Computed values

[r2SCAN+rVV10 shifted to the HSE06 gap] BaTb₂S₄ (Pnma, No. 62): refractive index at long wavelengths = 2.35, electronic permittivity = 5.54, refractive index at 589 nm = 2.48, birefringence at long wavelengths = 0.050, birefringence at 589 nm = 0.064, onset of direct absorption at 1 per μm = 3.35 eV
[r2SCAN+U] FrPu₂Cl₇ (Cmmm, No. 65): mean Bader basin volume (Fr) = 45.2 Å³, mean Bader basin volume (Pu) = 19.9 Å³, mean Bader basin volume (Cl) = 33.1 Å³
[DFT (r2SCAN)] Ti₆CN (C2/m, No. 12): resistivity times mean free path along worst axis = 19.8 ×10⁻¹⁶ Ω m²
[DFT (r2SCAN)] ordered ZrBr₁.₅Cl₀.₅ (Pmn2₁, No. 31): r2SCAN gap without the coupling = 0.63 eV
[DFT (r2SCAN)] TiOs₃Be₈ (P3m1, No. 156): plasma frequency = 3.73 eV, rms Fermi velocity = 3.76 ×10⁵ m/s, resistivity times mean free path = 14.1 ×10⁻¹⁶ Ω m², lowest plasma frequency = 2.91 eV, highest plasma frequency = 4.08 eV, resistivity times mean free path along best axis = 11.9 ×10⁻¹⁶ Ω m²
[DFT (r2SCAN)] Al₅As₂PSe₃ (Pmm2, No. 25): field gradient Vzz (As) = 1.36 ×10²¹ V/m², field gradient's asymmetry (As) = 0.82, quadrupole coupling size (As) = 10.2 MHz, highest NQR line (As) = 5.64 MHz, field gradient Vzz (P) = 0.23 ×10²¹ V/m², field gradient's asymmetry (P) = 0.18
[DFT (r2SCAN)] Zr₅Ga₂Se₂ (Cmce, No. 64): unscreened plasma energy of free electrons = 1.97 eV, least unscreened plasma energy over polarisations = 1.86 eV, lowest plasmon = 18.30 eV, sunlight absorbed by an opaque piece = 47 %, daylight through a 10 nm film = 28 %, width of hyperbolic range = 0.00 eV
[DFT (r2SCAN)] Pt5Zn2Si (Pbam): bulk modulus = 218 GPa